Calculated properties

1. Rb2GdYS4 (P-3m1): r2SCAN+rVV10 density-of-states mass of conduction electrons 1.2 m0, conduction-band effective DOS at 300 K 3.3e+19 cm^-3, splitting between the lowest CB and the next like-spin CB 0.03 eV, effective mass (holes) 1.2 m0, hole DOS effective mass 3.0 m0, Nv at 300 K 1.3e+20 cm^-3
2. Ta2SiTe4 (P21/c): HSE06 calculated minimum direct band gap 0.53 eV, calculated Eg (with SOC) 0.22 eV, calculated lowest direct energy gap with spin–orbit effects 0.49 eV